Simulation summary

## (110) N₅Nb₄ surface (space group I4/m), thickness t = 19.3 Å
HSE06 results
density of states N(E) averaged over approximately EF ± 0.2 eV: 0.140 states/eV per atom

## La3Ga2Ge4 (space group C2/m), (110) surface, 12.0 Å film
HSE06 results
density of states N(E) averaged over approximately EF ± 0.2 eV: 0.291 states/eV per atom

## (001) Au₂NiZn₂ surface (space group C2/m), thickness t = 10.6 Å
r2SCAN results
density of states N(E) averaged over approximately EF ± 0.2 eV: 0.412 states/eV per atom

## BiHfTe (space group R-3m), sheet, number of layers: 1
mBEEF results
density of states N(E) averaged over approximately EF ± 0.2 eV: 0.454 states/eV per atom